First-principles data

[HSE06 on r2SCAN+rVV10 geometries] (B, Gd)-codoped AlN in the rocksalt structure (8.33% and 8.33% of cation sites, respectively), fully relaxed, single Al40B4Gd4N48 SQS (remark: the same calculation in r2SCAN+rVV10 missed its lab check): relative energy with respect to the wurtzite phase = 362.1 meV per formula unit
[rev-vdW-DF2] otherwise Cl-terminated Ge(001)-2×1, band of the antisymmetric Si-H stretch of SiH3 bonded to Ge (2 modes per cell) at the reacting site after the step SiH4(g) → SiH3* + H* (at the two atoms of one dimer (bare Ge and bare Ge)), 2.6 nm² surface cell (remark: the product may have lower forms): average length of the stretching bonds = 1.489 angstrom
[RPBE on r2SCAN geometries] copper dialuminide (I4/mcm), vanadium substitutional on Al, chemical potentials bounded by the elemental phases or spontaneous vacancy formation, competing compounds not considered (remark: not checked against measurements): V impurity formation energy in the Cu-rich limit, referenced to bulk V = 0.39 eV, V impurity formation energy in the Al-rich limit, referenced to bulk V = 0.62 eV
[ωB97M-V/SMD//B3LYP-D4] second transition state in the aqueous cleavage of the Si-N bond of SiCl(OH)2-NHSiH3 (a cluster model of nitride with leftover Cl) by F⁻, 3 further explicit waters, etchant at 1 mol/L, associative path; at this point: H transfer: WBI(Si–N_leaving) = 0.51, partial charge on the central Si from IAO population analysis = 1.74 e, IAO atomic charge on the departing N atom = -1.03 e
[PBEsol on HSE06 geometries] gallium(III) nitride, Mn–Cd complex (Mn_Ga–Cd_Ga), charge -1, spin 2, about Cs symmetry, nucleus: Ga with 4 N at 1.95 Å, 3.18 Å from the atom with the most spin, mean of 2 alike (remark: the sign means little, as η is near 1): ⁶⁹Ga quadrupole coupling constant = -1.85 MHz
[rev-vdW-DF2] bare α-Al2O3(1-102), ordered monolayer of the phosphonic acid C6H7O3P (R-PO(OH)2 → RPO3H* + H*, R = phenyl, H* on a surface anion), 2.74 molecules per nm², 2 per cell (remark: this kind of calculation missed its lab check; such changes were mostly too negative; protons moved, so the layer isn't quite the equation's product): work function change upon coating (vacuum level shift, no band bending) = -0.17 eV
[RPBE//r2SCAN+rVV10] I-covered ZrN(100) at a coverage of 7.2 I atoms/nm², starting from the clean surface, removal of one surface atom as ZrI(g), 0.84 nm² supercell (remark: not checked against measurements; an upper bound): E_removal (easiest site found, any ligands from the surface) = 5.78 eV
[r2SCAN+rVV10] Ru(0001)/w-Al0.67Sc0.33N(0001)/Ru(0001) junction in short circuit, 8 cation planes thick, ordered alloy with zigzag chains of the rarer cation, hcp Ru strained to fit the film, abrupt single-domain model, polarized from bottom to top, with one N moved from the film's outermost layer into the electrode at the bottom interface, one per 83 Å², neutral cell, planes counted from the interface that the polarization points away from (remark: not checked against measurements): electronic density of states D(E_F) in cation layer 1 = 0.038 per eV per cation, electronic density of states D(E_F) in cation layer 2 = 0.0043 per eV per cation, electronic density of states D(E_F) in cation layer 3 = 0.00049 per eV per cation, electronic density of states D(E_F) in cation layer 4 = 0.00011 per eV per cation, electronic density of states D(E_F) in cation layer 5 = 0.00037 per eV per cation, electronic density of states D(E_F) in cation layer 6 = 0.0014 per eV per cation
[hybrid DFT (HSE06)] ordered Mg0.25Zn0.75Se (P-43m), C substitutional on Mg, ordered alloy (remark: a charge may not be stable): lowest stable defect charge state = -2 e
[r2SCAN+rVV10] shorted metal-ferroelectric-metal structure of Pca2_1 Hf0.5Zr0.5O2(001) with Ti-terminated TiN(111) as top and bottom electrodes, 8 cation planes thick, ordered alloy, rock-salt TiN strained to fit the film, abrupt single-domain model, polarization counted from cubic fluorite, with Sc in place of all the outermost cations and 1/2 O removed for each outermost cation at its top interface, at the top electrode (remark: this method missed its lab check; includes any change in the interface's bonding): effective electrode screening length (λ_eff) = 0.176 angstrom
[r2SCAN+rVV10//rev-vdW-DF2] reaction Ir(hfac)(CO)2* → Ir(CF3C(O)CC(CF3)O)(CO)2* + H* on Ir(100), hfac: hexafluoroacetylacetonate (remark: the same calculation in rev-vdW-DF2 missed its lab check; it probably has a faster way to split): forward activation barrier from the adsorbed reactant = 0.55 eV, transition-state level on the energy profile, with the gas-phase reactant as zero = -3.69 eV
[binary-encounter-Bethe (BEB) theory on Hartree-Fock orbitals with an ωB97M-V threshold] gaseous MgH(NEt2), name: (diethylamido)hydridomagnesium (remark: not checked against measurements): total ionization cross section at an incident electron energy of 8 eV = 0.149 Å², total ionization cross section at an incident electron energy of 10 eV = 0.645 Å², total ionization cross section at an incident electron energy of 12 eV = 1.36 Å², total ionization cross section at an incident electron energy of 15 eV = 3.06 Å², total ionization cross section at an incident electron energy of 20 eV = 6.66 Å², total ionization cross section at an incident electron energy of 30 eV = 11.8 Å²